Computed values

At the r²SCAN on r²SCAN+rVV10 geometries level, an N atom (in C6H17HfN2O; bonded to 2 C and Hf, and to Hf of the surface) of the adsorbed product of the step O-Hf(NEtMe)3* + H2O → O-Hf(NEtMe)2(OH)* + HNEtMe (earlier: Hf(NEtMe)4 binds at O-H and loses NEtMe as HNEtMe) on hydroxylated monoclinic HfO2(-111), with 2.3 terminal OH and 2.3 bridging OH per nm² (coverage 0.76 per nm²) (remark: the product may have lower forms) shows a ground-state partial charge on N from Bader analysis of -1.30 e, a final-state partial charge on N from Bader analysis, including the charge of the core hole of -1.21 e and an adsorbate's uptake of Bader electrons in response to core ionisation (overstates the charge transfer) of 0.22.